First-principles data

Calculations on Te substituting for I in CsRbSnI6 (space group F-43m) (4.17% Te) with PBEsol (remark: doubtful: the moment doesn't fit the electron count, so bands are partly filled on this k-mesh) yield a net magnetic moment of the simulation cell (spin only) of 1.248 μ_B and a max. atomic spin moment ms of 0.452 μ_B.

With PBEsol, we obtain for the Mn(Zn) defect (site 1 of 2) in Cd1 S2 Zn1 (space group P3m1, trigonal) (sublattice concentration 1/8) a net magnetic moment of the simulation cell (spin only) of 4.998 μ_B and a max. atomic spin moment ms of 4.194 μ_B.

Calculations on N5 Ti2 Zr3(100) (space group C2/m, monoclinic) (film thickness 7.1 Å) with PBE yield an E_vac − EF of 2.73 eV.

Calculations on pyrite-type ZnSe2(110) (space group Pa-3, cubic) (film thickness 6.6 Å) with PBEsol yield a mean NN distance of 2.434 Å, a slab thickness d between the centres of the outermost atoms of 6.382 Å and a separation of the closest pair of atoms of 2.402 Å.